With PBEsol, we obtain for anatase TiO2:Mg,Sb (4 Mg and 8 Sb at Ti sites, 12-formula-unit cell) (lowest arrangement found, stress-free, space group Cm) (remark: not checked against measurements) a min. optical phonon freq. at Γ (36 atoms/cell, no NAC) of 90 1/cm and a highest optic-mode wavenumber at the Brillouin-zone centre (cell of 36 atoms, LO–TO splitting omitted) of 804 1/cm. With PBEsol, we obtain for a perovskite cell of 8 BaZrO3 units with co-substitution of 1 Zr by Y and 1 O by F (lowest arrangement found, stress-free, space group Cm) (remark: not checked against measurements) a min. optical phonon freq. at Γ (40 atoms/cell, no NAC) of 40 1/cm and a highest optic-mode wavenumber at the Brillouin-zone centre (cell of 40 atoms, LO–TO splitting omitted) of 773 1/cm. Calculations on RP-phase Sr5Ti4O13 with 4 Pb_Sr per 2 f.u. (lowest arrangement found, stress-free, space group P-1) with PBEsol (remark: not checked against measurements) yield a min. optical phonon freq. at Γ (44 atoms/cell, no NAC) of 38 1/cm and a highest optic-mode wavenumber at the Brillouin-zone centre (cell of 44 atoms, LO–TO splitting omitted) of 815 1/cm. With PBEsol, we obtain for Be-alloyed rock-salt MgO containing 4 Be in place of Mg per 16 formula units (one quasi-random cell, (001) film clamped to the lattice of NbN, space group P1) (remark: not checked against measurements; the rock-salt cell is far from its ideal form) a min. optical phonon freq. at Γ (32 atoms/cell, no NAC) of 90 1/cm. Calculations on rutile TiO2 with 1 La for Ti and 1 P for Ti in 16 formula units (lowest arrangement found, stress-free, space group P1) with PBEsol (remark: not checked against measurements; the rutile cell is partly reconstructed; the rutile cell can't hold a distortion that may lower it) yield a min. optical phonon freq. at Γ (48 atoms/cell, no NAC) of 44 1/cm and a highest optic-mode wavenumber at the Brillouin-zone centre (cell of 48 atoms, LO–TO splitting omitted) of 1061 1/cm. With PBEsol, we obtain for Be-alloyed rock-salt ZnO containing 4 Be in place of Zn per 16 formula units (one quasi-random cell, stress-free, space group P1) (remark: not checked against measurements; the rock-salt cell is probably only metastable; the rock-salt cell is far from its ideal form; functionals give different forms of the rock-salt cell) a min. optical phonon freq. at Γ (32 atoms/cell, no NAC) of 54 1/cm and a highest optic-mode wavenumber at the Brillouin-zone centre (cell of 32 atoms, LO–TO splitting omitted) of 962 1/cm.